| formula | symmetry | case | theory | result |
|---|---|---|---|---|
| Rh8Pt | - | (110)-oriented film, about 11 Å thick ({100} on the underlying cubic axes), with Ir for the outermost Rh | EV93 | density of states within about 0.2 eV of the Fermi level 1.349 states/eV per atom |
| VMoNbS6 | - | neutral S monovacancy (next to 2 Mo and 1 V) in a sheet, 27-atom cell | HSE06 | electron affinity 5.77 eV |
| Sc3S4 | I4/mmm | - | HSE12 | density of states within about 0.4 eV of the Fermi level 0.222 states/eV per atom |
| LaCr2Si2C | P4/mmm, no. 123 | Sb on the Cr site, 1 in 8 | LDA | density of states within about 0.4 eV of the Fermi level 0.656 states/eV per atom; spin polarisation near the Fermi level 4.35 %; net spin moment of the cell 4.102 μB; largest spin moment on one atom 0.831 μB |
| ordered LiBa0.5Ca0.5P (11-20) surface | P-3m1, no. 164 | 6.6 Å film | r²SCAN+SOC | electron affinity 2.26 eV |
| SrBeAsH (11-20) surface | P3m1, no. 156 | 4.0 Å film | PBEsol+D3(BJ) | calculated smallest direct gap 1.839 eV |
| Fr2CuF6 | Fm-3m, no. 225 | Cl on the F site, 1 in 24 | r²SCAN+rVV10 | spin polarisation near the Fermi level 87.69 %; net spin moment of the cell 4 μB; largest spin moment on one atom 0.586 μB |
| TiTa5W6 (001) surface | Immm, no. 71 | 13.6 Å film | vdW-DF2 | density of states within about 0.2 eV of the Fermi level 0.949 states/eV per atom |
| SrNi4Sn2 | I4/mcm | (101) surface, 13.7 Å film | HSE06 | calculated band gap 0.00 eV |
| Sc4PdAu2Ga | R-3m | In substituting for Ga, 1 in 4 | LDA | density of states within about 0.4 eV of the Fermi level 0.790 states/eV per atom |
| ordered PbS0.5Se0.5 (001) surface | P4/nmm, no. 129 | 12.3 Å film | TASK | electron affinity 2.30 eV |
| ZrTi2TaGe2 | P4mm, no. 99 | neutral Ti monovacancy, 24-atom cell | PBEsol | density of states within about 0.4 eV of the Fermi level 0.760 states/eV per atom |